First-principles data

V2Pd2GeSi3 (space group #6) by r²SCAN+rVV10 (remark: doubtful: it includes the strain energy of another functional's geometry) -> energy of formation -0.34 eV/atom
Pb2MgSSe2 (space group #164) by PBE -> energy of formation -0.76 eV/atom
ZrSrO3 (space group #74) by SevenNet-0 (machine-learned potential) -> energy of formation -3.27 eV/atom; vs expt.: ZrSrO3 (Pnma): formation enthalpy -1767.3 kJ/mol (298 K)
W4Ti (space group #166) by SCAN (remark: doubtful: it includes the strain energy of another functional's geometry) -> energy of formation -0.09 eV/atom